Calculated properties

monoclinic RuPoBr6 (P2/c) was studied in r2SCAN+rVV10, where its volume per atom equals 31.0 Å³ per atom.